Computed values

Within r2SCAN+rVV10, Fm-3m Ag(110) on Pnma Ca3AsN(100) (remark: this method failed a lab check: work of separation) is found to have a work of separation of 1.37 J/m².
Pm-3m TbZn(110) on P63/mmc GaS(0001) was studied in r2SCAN+rVV10, where its shortest distance across equals 2.32 Å and its interface dipole equals -0.96 eV.
Within r2SCAN with HSE06 band edges, Mo3Si on Ga2AsSb(001) (remark: this method failed a lab check: a barrier's change between two contacts on one III–V crystal; this method failed a lab check: a barrier's change between two nitrides or other such compounds on Si or Ge) is found to have an electron barrier of 0.10 eV and a hole barrier of 0.31 eV.
Within r2SCAN with hybrid band edges, the a-Lu0.6Sc0.4O1.5/4H-SiC interface (remark: a learned potential made the glass) is found to have a hole barrier of 2.254 eV.